Within r²SCAN+rVV10, Ge2ICl3 (#12) is found to have a number of 4s electrons per germanium atom in filled states of 1.9, a germanium 4s band centre (filled states only, valence band top at zero) of -5.94 eV, a number of 4p electrons per germanium atom in filled states of 1.6, a number of 5p electrons per iodine atom in filled states of 5.1, an iodine 5p band centre (filled states only, valence band top at zero) of -1.73 eV and a number of 3p electrons per chlorine atom in filled states of 5.3.
Hf2NbC3 (#71) was studied in r2SCAN meta-GGA, where its second-order elastic constant C44 equals 194 GPa, its second-order elastic constant C55 equals 229 GPa and its second-order elastic constant C66 equals 195 GPa.
W5Sb4 (#87) was studied in r2SCAN meta-GGA, where its unscreened free-electron (Drude) plasma energy equals 3.09 eV, its lowest bare plasma energy over all polarisations equals 2.69 eV, its lowest volume plasmon energy Ep equals 20.49 eV, its solar absorptance at zero transmittance equals 49 %, its visible light transmittance of a 10 nm film equals 30 % and its hyperbolic bandwidth equals 0.00 eV.
La2Y3Ag3 (#71) was studied in r2SCAN meta-GGA, where its second-order elastic constant C11 equals 67.1 GPa, its second-order elastic constant C12 equals 34.5 GPa, its second-order elastic constant C13 equals 51.0 GPa, its second-order elastic constant C22 equals 76.3 GPa, its second-order elastic constant C23 equals 37.5 GPa and its second-order elastic constant C33 equals 81.7 GPa.
Within r2SCAN meta-GGA, Ca3Pd7Ag2 (R-3m) is found to have a ⟨V_Bader⟩(Ca) of 13.9 Å^3, a ⟨V_Bader⟩(Pd) of 20.9 Å^3 and a ⟨V_Bader⟩(Ag) of 19.1 Å^3.
Within r2SCAN meta-GGA, CdHf(PO4)2 (#12) is found to have a m*_DOS (electrons) of 0.63 m₀, a conduction-band effective DOS at 300 K of 1.3e+19 cm⁻³, an energy difference between the first and second conduction bands of 0.80 eV, a hole effective mass of 3.0 m₀, a DOS effective mass m*_DOS (holes) of 3.4 m₀ and an effective density of states in the valence band at 300 K of 1.6e+20 cm⁻³.
RbK2CeI6 (#146) was studied in r²SCAN+U, where its μ_Ce equals 1.03 Bohr magnetons.
Within r2SCAN meta-GGA, RuSb2O6 (#136) is found to have a distance between the nearest antimony and oxygen atoms of 2.02 angstrom and a distance between the nearest ruthenium and oxygen atoms of 2.06 angstrom.